Simulation summary

a Si dangling bond (backed by two Si and one O) with added H near the interface of SiO2 on Si0.75Ge0.25(001) strained to Si (0.8 angstroms inside the Si$_{0.75}$Ge$_{0.25}$ from interface 2) was studied in HSE (remark: one site in one model; shallow levels aren't counted; a lower structure may be missing), where its stable charge across the gap of Si0.75Ge0.25 equals 0.00 e.